| Crystal | Space group | Case | Method | Electron affinity [eV] |
|---|---|---|---|---|
| GeO | No. 31 | two-dimensional crystal, layer count 4 | DFT (LDA) | 3.77 |